Calculated properties

DFT-r2SCAN run on PdIrO4 (P2/m), (10-2) surface finished: workfunction = 6.22 eV